First-principles data

According to r²SCAN, C15 LaPt₂ has a mass density of 14.68 g/cc, a decomposition energy ΔE_d (compound minus competing phases) of 10 meV/atom, an E_coh per atom of 6.25 eV/atom and a DOS(E_F) of 0.30 per eV per atom.
According to HSE, PbTa2O5F2 (Fmm2) has a calculated E_g (direct) of 4.41 eV.
At the r²SCAN level, Gd₂Ni₃B₆ (Cmmm, #65) shows a net magnetization of 1.35 μB per atom.
According to r²SCAN+U, Rb₃NiO₂(CO₃) (P1̄, #2) has an E_f of -1.63 eV/atom.
At the r²SCAN level, Zr₂Ti₂MoCu (P4/nmm, #129) shows an atomic volume of 17.8 Å³/atom.
According to r²SCAN+rVV10, HgPt₂I₆ (Pc, #7) has an atomic volume of 36.2 Å³/atom.
According to GGA-PBE, ScVB₄ (Cmmm, #65) has a net magnetization of 0.00 μB per atom.
According to HSE06 with spin-orbit coupling, CuSi₂P₃ (Cmc2₁, #36) has a HSE06 energy gap without minus with spin-orbit interaction of 0.00 eV.